DFT results

With DFT-r2SCAN, we obtain for Si substituting for Ge in Ag2GeSSe2 (Cmc21) (1 in 6) a lattice constant a of 12.25 Å, a lattice constant b of 7.228 Å, a lattice constant c of 6.567 Å, a mean distance from the doped site to its 4 nearest neighbours of 2.231 Å and a change in volume per atom of -0.762 %.
Calculations on P_{Te} in Zr3Te (P4/mmm, no. 123) (site fraction 1/8) with DFT-r2SCAN yield a lattice constant a of 3.718 Å, a lattice constant c of 6.427 Å, a mean distance from the doped site to its 10 nearest neighbours of 3.000 Å and a change in volume per atom of -1.553 %.